Compound, Symmetry, Case, Method, Result
alpha-NaFeO2-type SrHfN2, #166, +2% biaxial strain in the (0001) plane, r2SCAN, elastic strain energy 13.23 meV per atom; ⟨σ_∥⟩ (tension positive) 7.441 GPa
Fe7Al2, P-3m1, -, SCAN+rVV10, D(E) averaged from about 0.2 eV below to about 0.2 eV above E_F 0.512 states/eV per atom; electron spin polarization in an energy window around E_F -36.51 %; highest spin magnetic moment among all atomic sites 2.544 Bohr magnetons
K3TaS2Se2, #42, on the lattice of Rb3TaS2Se2, AM05, calculated E_g^dir 2.346 eV
ZrAuCu4, F-43m, -, r2SCAN, mean atomic volume 13.8 Å³ per atom
Zr2Ag3, P4/nmm, -, MS-PBEl, D(E) averaged from about 0.2 eV below to about 0.2 eV above E_F 0.599 states/eV per atom
MgLi2SbS4, #121, -, HSE06, mean atomic volume 22.8 Å³ per atom
SrIrSi, #129, -, r2SCAN, mean atomic volume 24.6 Å³ per atom
V2ZrN, #65, -, HSE06, calculated energy gap 0.00 eV